crystal; space group; theory; absorption cross section per particle volume (C_abs/V) for a small sphere immersed in water, 400 to 700 nm [μm²/μm³]; absorption cross section per particle volume (C_abs/V) for a small sphere immersed in water, 700 to 1350 nm [μm²/μm³]
Sc2NiAu3; P4mm; r2SCAN meta-GGA; 11; 7.8
Nb6AuAl; Pm-3, No. 200; r2SCAN meta-GGA; 11; 3.3
Ni3As2Se2; C2/m, No. 12; r2SCAN meta-GGA; 17; 4.0
CaLaCu4; Immm, No. 71; r2SCAN meta-GGA; 24; 5.1
Rb2LaNb2O7; Cmcm; r2SCAN meta-GGA; 2.2; 16
Fe3Rh4Zn; R-3m, No. 166; r2SCAN meta-GGA; 9.6; 3.0
Hf4In2CN; P-3m1, No. 164; r2SCAN meta-GGA; 14; 5.1
ScTiPt2Cu2Al2; P-4m2, No. 115; r2SCAN meta-GGA; 16; 3.9
Sc8CO4N3; R-3m, No. 166; r2SCAN meta-GGA; 22; 27
Li4LaCu3F12; Im-3; r²SCAN+U; 0.10; 0.00
CaRuZn; Imma, No. 74; r2SCAN meta-GGA; 18; 5.5
Sc3Au2Ga; P4/mmm, No. 123; r2SCAN meta-GGA; 21; 7.0
Au3Ge2Bi2; C2/m; r²SCAN+rVV10; 14; 3.2
Pt12ZnIn3; P4/mmm; r2SCAN meta-GGA; 12; 4.5
Sr2Pd3Zn5; Ibam, No. 72; r2SCAN meta-GGA; 28; 3.9
Heusler DyCu2In; -; r2SCAN meta-GGA; 17; 6.8